DFT results

Crystal; Symmetry; Method; E_f [eV atom⁻¹]
BiSc2; I4/mmm; r2SCAN; -0.63
CScSeZr; P-3m1; r2SCAN; -1.39
Eu11Sb12Zn6; C2/m; r2SCAN+rVV10; -0.97
GePd3Si2Ti3; P-62m; r2SCAN; -0.78
Ag5La3Zn6; Immm; r2SCAN; -0.28
Cu2Pt9Ti; P4/mmm; r2SCAN; -0.41
Ag4In3SnSr2; P-4m2; r2SCAN; -0.33
LaSrZn4; P6/mmm; r2SCAN; -0.32
AsNi2Sc5; I4/mcm; r2SCAN; -0.65
C17H14Cl2O4; P-1; r2SCAN+rVV10; -0.24
CsCdAsO4; R-3; r2SCAN; -1.64
O8PdS2Sr; R-3; r2SCAN; -1.71